DFT results

Within DFT (r2SCAN), μ-Ta6Co7 is found to have a smallest cobalt–cobalt separation d_min of 2.40 Å, a nearest-neighbour bond length d(Ta–Co) of 2.62 Å and a smallest tantalum–tantalum separation d_min of 2.62 Å. Within DFT (r2SCAN), ZrCoRuSi2 [I-4m2] is found to have a nearest-neighbour bond length d(Co–Si) of 2.29 Å, a nearest-neighbour bond length d(Ru–Si) of 2.29 Å and a nearest-neighbour bond length d(Zr–Si) of 2.99 Å. rhombohedral Li2SrMnCl6 [R3] was studied in r2SCAN+U, where its nearest-neighbour bond length d(Li–Cl) equals 2.45 Å, its nearest-neighbour bond length d(Mn–Cl) equals 2.55 Å and its nearest-neighbour bond length d(Sr–Cl) equals 2.84 Å. triclinic Mg2In3Sn2 [P-1] was studied in DFT (r2SCAN), where its nearest-neighbour bond length d(Mg–Sn) equals 3.14 Å and its smallest indium–indium separation d_min equals 3.16 Å. Within r2SCAN+rVV10, monoclinic InI3 [C2/c] is found to have a nearest-neighbour bond length d(In–I) of 2.69 Å. orthorhombic V2Ru3Si [Cmmm] was studied in DFT (r2SCAN), where its nearest-neighbour bond length d(Ru–Si) equals 2.50 Å and its nearest-neighbour bond length d(V–Ru) equals 2.54 Å. Within DFT (r2SCAN), tetragonal TaRh8 [I4/mmm] is found to have a smallest rhodium–rhodium separation d_min of 2.68 Å and a nearest-neighbour bond length d(Ta–Rh) of 2.69 Å. cubic Ba2CaAsO6 [Fm-3m] was studied in DFT (r2SCAN), where its nearest-neighbour bond length d(As–O) equals 1.84 Å, its nearest-neighbour bond length d(Ca–O) equals 2.29 Å and its nearest-neighbour bond length d(Ba–O) equals 2.92 Å. orthorhombic Ca2Au5Al3 [Cmc21] was studied in DFT (r2SCAN), where its nearest-neighbour bond length d(Au–Al) equals 2.56 Å and its nearest-neighbour bond length d(Ca–Au) equals 2.93 Å. Within DFT (r2SCAN), monoclinic Na3Nd2TbS6 [C2/m] is found to have a nearest-neighbour bond length d(Tb–S) of 2.77 Å, a nearest-neighbour bond length d(Nd–S) of 2.84 Å and a nearest-neighbour bond length d(Na–S) of 2.92 Å. Within r2SCAN+rVV10, orthorhombic Y2InCl7 [Pnma] is found to have a nearest-neighbour bond length d(Y–Cl) of 2.68 Å and a nearest-neighbour bond length d(In–Cl) of 3.30 Å. Within r2SCAN+rVV10, orthorhombic Rb2HfTeS2 [Cmcm] is found to have a nearest-neighbour bond length d(Hf–S) of 2.50 Å, a nearest-neighbour bond length d(Hf–Te) of 2.70 Å and a nearest-neighbour bond length d(Rb–S) of 3.36 Å. Within r2SCAN+rVV10, monoclinic SrSb2S4 [Cc] is found to have a nearest-neighbour bond length d(Sb–S) of 2.46 Å and a nearest-neighbour bond length d(Sr–S) of 2.99 Å. tetragonal NiIr3 [I4/mmm] was studied in DFT (r2SCAN), where its smallest iridium–iridium separation d_min equals 2.66 Å and its nearest-neighbour bond length d(Ni–Ir) equals 2.66 Å. Within DFT (r2SCAN), monoclinic PtAg2Zn6 [C2/c] is found to have a nearest-neighbour bond length d(Pt–Zn) of 2.57 Å, a smallest zinc–zinc separation d_min of 2.60 Å and a nearest-neighbour bond length d(Ag–Zn) of 2.68 Å. orthorhombic ScZrNiCu [Amm2] was studied in DFT (r2SCAN), where its nearest-neighbour bond length d(Ni–Cu) equals 2.61 Å, its nearest-neighbour bond length d(Zr–Ni) equals 2.68 Å and its nearest-neighbour bond length d(Sc–Cu) equals 2.70 Å. Within r2SCAN+rVV10, orthorhombic AgPtSe4 [Imma] is found to have a smallest selenium–selenium separation d_min of 2.34 Å, a nearest-neighbour bond length d(Pt–Se) of 2.49 Å and a nearest-neighbour bond length d(Ag–Se) of 2.50 Å. Within DFT (r2SCAN), tetragonal Ti2NiIn [P4/mmm] is found to have a nearest-neighbour bond length d(Ti–Ni) of 2.61 Å and a smallest indium–indium separation d_min of 2.89 Å. rhombohedral V6Au [R-3] was studied in DFT (r2SCAN), where its smallest vanadium–vanadium separation d_min equals 2.48 Å and its smallest gold–gold separation d_min equals 2.66 Å. tetragonal Zr4RuRh3 [P4/mmm] was studied in DFT (r2SCAN), where its nearest-neighbour bond length d(Zr–Rh) equals 2.83 Å and its nearest-neighbour bond length d(Zr–Ru) equals 2.83 Å. Within DFT (r2SCAN), tetragonal Sr2BrClF2 [P4mm] is found to have a nearest-neighbour bond length d(Sr–F) of 2.48 Å, a nearest-neighbour bond length d(Sr–Cl) of 3.13 Å and a nearest-neighbour bond length d(Sr–Br) of 3.20 Å. trigonal TlSrLaCl6 [P-31c] was studied in r2SCAN+rVV10, where its nearest-neighbour bond length d(La–Cl) equals 2.80 Å, its nearest-neighbour bond length d(Sr–Cl) equals 2.89 Å and its nearest-neighbour bond length d(Tl–Cl) equals 3.18 Å. monoclinic Cs2TeF7 [C2/c] was studied in DFT (r2SCAN), where its nearest-neighbour bond length d(Te–F) equals 1.99 Å and its nearest-neighbour bond length d(Cs–F) equals 2.96 Å. monoclinic BaPaZnP3 [P21/m] was studied in r2SCAN+rVV10, where its nearest-neighbour bond length d(Zn–P) equals 2.38 Å, its nearest-neighbour bond length d(Pa–P) equals 2.75 Å and its nearest-neighbour bond length d(Ba–P) equals 3.30 Å. Within DFT (r2SCAN), tetragonal YPt4Zn8 [I4/mmm] is found to have a nearest-neighbour bond length d(Pt–Zn) of 2.58 Å, a smallest zinc–zinc separation d_min of 2.63 Å and a nearest-neighbour bond length d(Y–Zn) of 3.02 Å. monoclinic ErO(OH) was studied in DFT (r2SCAN), where its nearest-neighbour bond length d(O–H) equals 0.96 Å and its nearest-neighbour bond length d(Er–O) equals 2.24 Å. Within DFT (r2SCAN), Mg3CrN3 [Cmcm] is found to have a nearest-neighbour bond length d(Cr–N) of 1.74 Å and a nearest-neighbour bond length d(Mg–N) of 2.14 Å. triclinic C30H10Eu4O26 [P-1] was studied in r2SCAN+rVV10, where its nearest-neighbour bond length d(H–O) equals 0.97 Å, its nearest-neighbour bond length d(H–C) equals 1.08 Å, its nearest-neighbour bond length d(C–O) equals 1.25 Å, its smallest carbon–carbon separation d_min equals 1.39 Å and its nearest-neighbour bond length d(Eu–O) equals 2.32 Å. Within r2SCAN+rVV10, cubic SrEuAuSb [F-43m] is found to have a nearest-neighbour bond length d(Eu–Au) of 3.35 Å, a nearest-neighbour bond length d(Sr–Au) of 3.35 Å and a nearest-neighbour bond length d(Sr–Sb) of 3.35 Å. orthorhombic La2RuZn [Amm2] was studied in DFT (r2SCAN), where its nearest-neighbour bond length d(Ru–Zn) equals 2.64 Å, its nearest-neighbour bond length d(La–Ru) equals 2.79 Å and its nearest-neighbour bond length d(La–Zn) equals 3.03 Å. Within DFT (r2SCAN), rhombohedral Nd2Co15Ga2 [R-3m] is found to have a smallest cobalt–cobalt separation d_min of 2.38 Å, a nearest-neighbour bond length d(Co–Ga) of 2.54 Å and a nearest-neighbour bond length d(Nd–Co) of 2.92 Å. Within DFT (r2SCAN), cubic Ti6Sn2C [Fm-3m] is found to have a nearest-neighbour bond length d(Ti–C) of 2.14 Å and a nearest-neighbour bond length d(Ti–Sn) of 2.96 Å.